[LDA] ordered CdS0.5Te0.5 in R3m, neutral Cd antisite on the Te site (site 2 of 4), 48-atom supercell: largest atomic spin magnetic moment = 0.000 μ_B
[MACE-MPA-0 (machine-learned potential)] Al2SiO5 in Pnnm, Te at the Si position, 1/4 substitution: substitutional energy = 7.59 eV
[HISS] MgPt2Ga in P63/mmc: mean density of states in a window of roughly ±0.2 eV centred on E_F = 0.257 states/eV per atom
[LDA] IrRhGe4 in I4_1/amd: mean density of states in a window of roughly ±0.4 eV centred on E_F = 0.424 states/eV per atom
[r2SCAN] CaP4 in P2_1/c, neutral missing P atom (3-fold site), Ca-rich limit, 30-atom supercell: E_form = 1.07 eV
[HISS] MoRu4Al3 in I4/mmm, (1 0 0) face, 6.4 Å thin film: workfunction = 4.80 eV
[r2SCAN] Co4ZrNbGe4 in Cmmm: cell volume per atom = 14.0 A^3/atom
[AM05] Sc4InS2 in Cmcm, neutral missing S atom, 28 atoms per supercell, pure elements as reference (remark: doubtful: it includes the strain energy of another functional's geometry): E_form = 4.66 eV